Simulation summary

phosphorus at the (110) twist boundary (Σ3) of bcc molybdenum, GB solute coverage = 1.19 atoms nm⁻²
functional: r2SCAN
remark: this method missed its lab check
E_seg at the most stable site (reference: most stable site in bulk Mo, negative = bound): -0.43 eV